According to r2SCAN+D3(BJ)+SOC, In2Al2SbAs3 (space group Cm) has a CBM effective mass of 0.08 m0. At the MGGAC level, zinc silicon nitride (space group R3̄m) shows a CBM effective mass of 0.44 m0. According to DFT-r2SCAN, Sr₂CAs₂ClBr (space group Cm) (remark: doubtful) has a CBM effective mass of 2.61 m0. According to optPBE-vdW, RbKMgGeO4 (space group I-4) has a CBM effective mass of 0.41 m0. At the DFT-r2SCAN level, AlGa₆P₃As₄ (space group R3m) shows a CBM effective mass of 0.20 m0. At the DFT-r2SCAN level, BiYO₂Se (space group Cmcm) shows a CBM effective mass of 0.59 m0. At the rVV10 level, Sn₃Zr₂S₄Se₆ (space group P3m1) shows a CBM effective mass of 0.55 m0. According to optB88-vdW, P2Se3 (space group P-3m1) has a CBM effective mass of 0.13 m0. According to DFT-r2SCAN, LiCsTeBrCl₅ (space group P1) has a CBM effective mass of 2.09 m0. At the TASK level, OsAs₄ (space group C222₁) (remark: doubtful) shows a CBM effective mass of 0.60 m0. At the mBEEF level, CsH2I (space group Pmmn) shows a CBM effective mass of 1.10 m0. At the DFT-PBEsol level, ScInAlN3 (space group P3m1) shows a CBM effective mass of 0.52 m0. At the SOGGA level, ordered Al₂Se₀.₅S₂.₅ (space group P1) (remark: doubtful) shows a CBM effective mass of 0.47 m0. According to HISS, SnCr₂CoO₆ (space group R3) has a CBM effective mass of 1.51 m0. At the DFT-r2SCAN level, Sr₂H₂BrI (space group P4mm) shows a CBM effective mass of 0.51 m0. At the DFT-HSE06 level, ordered Cd₀.₄Hg₀.₄Zn₀.₂Te (space group Cm) shows a CBM effective mass of 0.06 m0.